Si-site Mo at the commensurate MoSi2(110)/TaN(0001) heterointerface, with tetragonal MoSi2 and N-terminated TaN of WC type, one antisite atom per 0.71 nm², 4:9 coincidence of surface cells, 0.1° rotation, TaN strained by 2.8% and 2.5%; RPBE (remark: not checked against measurements; an idealized interface, with no sites tried inside the TaN); segregation energy at the most stable site, relative to a substitutional site in bulk MoSi2 (negative = favorable segregation) -3.20 eV
copper substituting for silicon at the (211) twin boundary in C11b MoSi2, segregation site: most open Si, boundary area per solute atom = 0.85 nm²; r²SCAN (remark: not checked against measurements); impurity segregation energy with respect to a substitutional lattice site in bulk MoSi2 (negative if bound) -1.05 eV